beryllium at the Σ3 (111)[1-10] symmetric tilt grain boundary in fcc copper, area per solute atom of 0.66 nm² / RPBE (remark: the same calculation in r2SCAN missed its lab check) / lowest segregation energy, referenced to a substitutional site in bulk Cu (negative values favour segregation): -0.01 eV